{"compound": "WMoSi4", "space_group": "P21/m", "system": "(010) surface, 6.8 Å thin film", "method": "PBEsol", "electronic density of states near the Fermi level (within about 0.2 eV) [states/eV per atom]": 0.616}
{"compound": "MnZnSe2", "space_group": "P-3m1", "system": "(10-10) surface, 9.8 Å thin film", "method": "PBEsol", "average distance from each atom to its closest neighbor [Å]": 2.604, "distance between the top and bottom atomic planes of the slab [Å]": 8.724, "min. internuclear distance [Å]": 2.580}
{"compound": "Bi2O2Se", "space_group": "I4/mmm", "system": "(101) surface, 11.1 Å thin film", "method": "r2SCAN", "surface energy γ [J/m²]": 0.45}
{"compound": "Cd2HgS3", "space_group": "Cm", "system": "chlorine incorporated on the sulfur sublattice (next to 2 Cd and 2 Hg), on 1 of 15 sublattice sites", "method": "PBE", "lattice parameter along the a axis [Å]": 7.359, "b-axis length [Å]": 12.66, "lattice constant c [Å]": 4.239, "doped-site bond distance d_avg, averaged over the 4 nearest neighbours [Å]": 2.905, "ΔV_atom/V_atom [%]": 2.363}